Fe3 Li2 Na1 O6 (space group C2/m, no. 12)
functional: GGA-PBEsol
magnetic moment per atom: 0.59 μ_B/atom

Co3 Cu1 (space group I4/mmm, no. 139)
functional: LDA
magnetic moment per atom: 1.22 μ_B/atom